crystal, case, functional, remark, result
gaseous Ni(EtCp)2, name: bis(ethylcyclopentadienyl)nickel, G0W0@ωB97X-D3(BJ)//ωB97X-D3(BJ), not checked against measurements, "IE of occupied level 7, numbered from the top with degenerate levels merged 9.8 eV; IE of occupied level 8, numbered from the top with degenerate levels merged 10.3 eV; IE of occupied level 9, numbered from the top with degenerate levels merged 11.8 eV; IE of occupied level 10, numbered from the top with degenerate levels merged 11.9 eV; IE of occupied level 11, numbered from the top with degenerate levels merged 12.0 eV; IE of occupied level 12, numbered from the top with degenerate levels merged 12.1 eV"
gaseous 1-C6H12, name: 1-hexene, G0W0@ωB97X-D3(BJ)//ωB97X-D3(BJ), -, "IE of occupied level 7, numbered from the top with degenerate levels merged 14.7 eV; IE of occupied level 8, numbered from the top with degenerate levels merged 16.0 eV; IE of occupied level 9, numbered from the top with degenerate levels merged 18.6 eV; IE of occupied level 10, numbered from the top with degenerate levels merged 19.4 eV"
gaseous CrO2(NMe2)2, name: bis(dimethylamido)dioxochromium, G0W0@ωB97X-D3(BJ)//ωB97X-D3(BJ), not checked against measurements, "IE of occupied level 7, numbered from the top with degenerate levels merged 12.6 eV; IE of occupied level 8, numbered from the top with degenerate levels merged 12.8 eV; IE of occupied level 9, numbered from the top with degenerate levels merged 13.4 eV; IE of occupied level 10, numbered from the top with degenerate levels merged 13.5 eV; IE of occupied level 11, numbered from the top with degenerate levels merged 13.8 eV; IE of occupied level 12, numbered from the top with degenerate levels merged 14.1 eV"
gaseous GeCl2(OiPr), name: dichloro(isopropoxo)germanium, G0W0@ωB97X-D3(BJ)//ωB97X-D3(BJ), not checked against measurements, "IE of occupied level 7, numbered from the top with degenerate levels merged 12.0 eV; IE of occupied level 8, numbered from the top with degenerate levels merged 12.2 eV; IE of occupied level 9, numbered from the top with degenerate levels merged 12.6 eV; IE of occupied level 10, numbered from the top with degenerate levels merged 12.9 eV; IE of occupied level 11, numbered from the top with degenerate levels merged 13.2 eV; IE of occupied level 12, numbered from the top with degenerate levels merged 13.3 eV"
gaseous POF3, name: phosphoryl fluoride, G0W0@ωB97X-D3(BJ)//ωB97X-D3(BJ), not checked against measurements, "IE of occupied level 7, numbered from the top with degenerate levels merged 21.0 eV; IE of occupied level 8, numbered from the top with degenerate levels merged 23.4 eV; IE of occupied level 9, numbered from the top with degenerate levels merged 32.4 eV; IE of occupied level 10, numbered from the top with degenerate levels merged 39.9 eV; IE of occupied level 11, numbered from the top with degenerate levels merged 41.5 eV"
gaseous Ti(NMe2)2(OH)2, name: bis(dimethylamido)dihydroxotitanium, G0W0@ωB97X-D3(BJ)//ωB97X-D3(BJ), not checked against measurements, "IE of occupied level 7, numbered from the top with degenerate levels merged 11.9 eV; IE of occupied level 8, numbered from the top with degenerate levels merged 13.0 eV; IE of occupied level 9, numbered from the top with degenerate levels merged 13.8 eV; IE of occupied level 10, numbered from the top with degenerate levels merged 15.0 eV; IE of occupied level 11, numbered from the top with degenerate levels merged 15.3 eV; IE of occupied level 12, numbered from the top with degenerate levels merged 15.6 eV"
gaseous CoCl2(PH3), name: dichloro(phosphine)cobalt, G0W0@ωB97X-D3(BJ)//ωB97X-D3(BJ), not checked against measurements, "IE of occupied level 7, numbered from the top with degenerate levels merged 11.3 eV; IE of occupied level 8, numbered from the top with degenerate levels merged 11.5 eV; IE of occupied level 9, numbered from the top with degenerate levels merged 11.7 eV; IE of occupied level 10, numbered from the top with degenerate levels merged 11.7 eV; IE of occupied level 11, numbered from the top with degenerate levels merged 11.8 eV; IE of occupied level 12, numbered from the top with degenerate levels merged 11.9 eV"
gaseous SiCl2(SMe), name: dichloro(methanethiolato)silicon, G0W0@ωB97X-D3(BJ)//ωB97X-D3(BJ), not checked against measurements, "IE of occupied level 7, numbered from the top with degenerate levels merged 12.7 eV; IE of occupied level 8, numbered from the top with degenerate levels merged 13.0 eV; IE of occupied level 9, numbered from the top with degenerate levels merged 13.3 eV; IE of occupied level 10, numbered from the top with degenerate levels merged 13.7 eV; IE of occupied level 11, numbered from the top with degenerate levels merged 14.4 eV; IE of occupied level 12, numbered from the top with degenerate levels merged 15.6 eV"
gaseous RhO, name: rhodium monoxide, G0W0@ωB97X-D3(BJ)//ωB97X-D3(BJ), not checked against measurements, "IE of occupied level 7, numbered from the top with degenerate levels merged 13.6 eV; IE of occupied level 8, numbered from the top with degenerate levels merged 14.1 eV; IE of occupied level 9, numbered from the top with degenerate levels merged 26.5 eV; IE of occupied level 10, numbered from the top with degenerate levels merged 28.7 eV"
gaseous BCl2(NHMe), name: dichloro(methylamino)borane, G0W0@ωB97X-D3(BJ)//ωB97X-D3(BJ), -, "IE of occupied level 7, numbered from the top with degenerate levels merged 14.2 eV; IE of occupied level 8, numbered from the top with degenerate levels merged 15.7 eV; IE of occupied level 9, numbered from the top with degenerate levels merged 15.8 eV; IE of occupied level 10, numbered from the top with degenerate levels merged 16.7 eV; IE of occupied level 11, numbered from the top with degenerate levels merged 18.5 eV"
gaseous LaEtCl2, name: dichloro(ethyl)lanthanum, G0W0@ωB97X-D3(BJ)//ωB97X-D3(BJ), not checked against measurements, "IE of occupied level 7, numbered from the top with degenerate levels merged 15.2 eV; IE of occupied level 8, numbered from the top with degenerate levels merged 16.0 eV; IE of occupied level 9, numbered from the top with degenerate levels merged 20.2 eV; IE of occupied level 10, numbered from the top with degenerate levels merged 22.7 eV; IE of occupied level 11, numbered from the top with degenerate levels merged 23.4 eV; IE of occupied level 12, numbered from the top with degenerate levels merged 24.1 eV"
gaseous ZrCl3(NEt2), name: trichloro(diethylamido)zirconium, G0W0@ωB97X-D3(BJ)//ωB97X-D3(BJ), not checked against measurements, "IE of occupied level 7, numbered from the top with degenerate levels merged 13.1 eV; IE of occupied level 8, numbered from the top with degenerate levels merged 13.4 eV; IE of occupied level 9, numbered from the top with degenerate levels merged 13.7 eV; IE of occupied level 10, numbered from the top with degenerate levels merged 14.1 eV; IE of occupied level 11, numbered from the top with degenerate levels merged 15.0 eV; IE of occupied level 12, numbered from the top with degenerate levels merged 16.9 eV"
gaseous Se(SH)2, name: bis(sulfanyl)selenium, G0W0@ωB97X-D3(BJ)//ωB97X-D3(BJ), -, "IE of occupied level 7, numbered from the top with degenerate levels merged 15.2 eV"
gaseous BMe3(PMe3), name: trimethyl(trimethylphosphine)boron, G0W0@ωB97X-D3(BJ)//ωB97X-D3(BJ), -, "IE of occupied level 7, numbered from the top with degenerate levels merged 14.9 eV; IE of occupied level 8, numbered from the top with degenerate levels merged 15.5 eV; IE of occupied level 9, numbered from the top with degenerate levels merged 16.1 eV; IE of occupied level 10, numbered from the top with degenerate levels merged 18.7 eV"
gaseous Ge(dmamp), name: (1-dimethylamino-2-methyl-2-propoxo)germanium, G0W0@ωB97X-D3(BJ)//ωB97X-D3(BJ), not checked against measurements, "IE of occupied level 7, numbered from the top with degenerate levels merged 11.7 eV; IE of occupied level 8, numbered from the top with degenerate levels merged 11.9 eV; IE of occupied level 9, numbered from the top with degenerate levels merged 12.4 eV; IE of occupied level 10, numbered from the top with degenerate levels merged 12.5 eV; IE of occupied level 11, numbered from the top with degenerate levels merged 13.1 eV; IE of occupied level 12, numbered from the top with degenerate levels merged 13.7 eV"
gaseous AsI3, name: arsenic triiodide, G0W0@ωB97X-D3(BJ)//ωB97X-D3(BJ), not checked against measurements, "IE of occupied level 7, numbered from the top with degenerate levels merged 21.3 eV; IE of occupied level 8, numbered from the top with degenerate levels merged 23.2 eV"
gaseous Mo(C2Me2)(CO)5, name: (2-butyne)pentacarbonylmolybdenum, G0W0@ωB97X-D3(BJ)//ωB97X-D3(BJ), not checked against measurements, "IE of occupied level 7, numbered from the top with degenerate levels merged 15.0 eV; IE of occupied level 8, numbered from the top with degenerate levels merged 15.0 eV; IE of occupied level 9, numbered from the top with degenerate levels merged 15.3 eV; IE of occupied level 10, numbered from the top with degenerate levels merged 15.4 eV; IE of occupied level 11, numbered from the top with degenerate levels merged 15.7 eV; IE of occupied level 12, numbered from the top with degenerate levels merged 15.9 eV"
gaseous FeCl(CO), name: carbonylchloroiron, G0W0@ωB97X-D3(BJ)//ωB97X-D3(BJ), not checked against measurements, "IE of occupied level 7, numbered from the top with degenerate levels merged 11.9 eV; IE of occupied level 8, numbered from the top with degenerate levels merged 12.3 eV; IE of occupied level 9, numbered from the top with degenerate levels merged 16.5 eV; IE of occupied level 10, numbered from the top with degenerate levels merged 16.5 eV; IE of occupied level 11, numbered from the top with degenerate levels merged 16.7 eV; IE of occupied level 12, numbered from the top with degenerate levels merged 19.8 eV"
gaseous Ge(NHMe)(NEtMe), name: (ethylmethylamido)(methylamido)germanium, G0W0@ωB97X-D3(BJ)//ωB97X-D3(BJ), -, "IE of occupied level 7, numbered from the top with degenerate levels merged 13.5 eV; IE of occupied level 8, numbered from the top with degenerate levels merged 13.9 eV; IE of occupied level 9, numbered from the top with degenerate levels merged 14.8 eV; IE of occupied level 10, numbered from the top with degenerate levels merged 14.8 eV; IE of occupied level 11, numbered from the top with degenerate levels merged 15.6 eV; IE of occupied level 12, numbered from the top with degenerate levels merged 16.5 eV"
gaseous As(SiH3)3, name: tris(silyl)arsine, G0W0@ωB97X-D3(BJ)//ωB97X-D3(BJ), -, "IE of occupied level 7, numbered from the top with degenerate levels merged 17.9 eV"
gaseous Zr(OMe), name: methoxozirconium, G0W0@ωB97X-D3(BJ)//ωB97X-D3(BJ), not checked against measurements, "IE of occupied level 7, numbered from the top with degenerate levels merged 22.4 eV; IE of occupied level 8, numbered from the top with degenerate levels merged 30.4 eV; IE of occupied level 9, numbered from the top with degenerate levels merged 36.5 eV; IE of occupied level 10, numbered from the top with degenerate levels merged 37.8 eV"
gaseous YMeCl2, name: dichloro(methyl)yttrium, G0W0@ωB97X-D3(BJ)//ωB97X-D3(BJ), not checked against measurements, "IE of occupied level 7, numbered from the top with degenerate levels merged 21.5 eV; IE of occupied level 8, numbered from the top with degenerate levels merged 23.9 eV; IE of occupied level 9, numbered from the top with degenerate levels merged 33.6 eV"
gaseous NbF4(NHtBu), name: (tert-butylamido)tetrafluoroniobium, G0W0@ωB97X-D3(BJ)//ωB97X-D3(BJ), not checked against measurements, "IE of occupied level 7, numbered from the top with degenerate levels merged 14.2 eV; IE of occupied level 8, numbered from the top with degenerate levels merged 14.4 eV; IE of occupied level 9, numbered from the top with degenerate levels merged 14.7 eV; IE of occupied level 10, numbered from the top with degenerate levels merged 14.7 eV; IE of occupied level 11, numbered from the top with degenerate levels merged 15.0 eV; IE of occupied level 12, numbered from the top with degenerate levels merged 15.1 eV"